Simulation summary

β-MoB in Cmcm, +0.5% biaxial strain in the (010) plane by HSE06 -> electronic DOS in a window of about ±0.2 eV centered on the Fermi energy 0.339 states/eV per atom, mean magnitude of the group velocity on the Fermi surface 7.445 10⁵ m/s, E(ε) − E(0) 0.912 meV per atom, average in-plane stress (tensile positive) 3.113 GPa